Computed values

B6C3Se2S, 2D form by PBE0@PBE → computed band gap 2.44 eV
W2MoGeSi5 [I4mm], neutral molybdenum on the silicon site (site 3 of 5), 36-atom host supercell by PBEsol → density of states within about 0.4 eV of the Fermi level 0.281 states/eV per atom
Cs2NaGaCl6 [R-3m] by PBE → electron effective mass 0.82 electron masses
MoSeTe [P6_3mc], 2D form, 2 layers thick by HSEsol (remark: doubtful) → electron affinity 4.79 eV
D1a WNi4, (001) slab, thickness t = 5.3 Å by PBE → surface energy 2.74 J/m²
Al4TeSeS2, neutral S vacancy (site 2 of 2) in a sheet, 32-atom cell by LAK (remark: doubtful) → ionization energy 5.56 eV
Mo3WS8 [Imm2], neutral missing sulfur atom (site 3 of 4), 24-atom host supercell by r2SCAN+rVV10 → computed widest gap near the Fermi level 0.333 eV, computed gap between filled and empty levels 0.333 eV
SnGeS2Se2 [P2/m], 2D form, 2 layers thick by r2SCAN+D3(BJ) → electron affinity 5.58 eV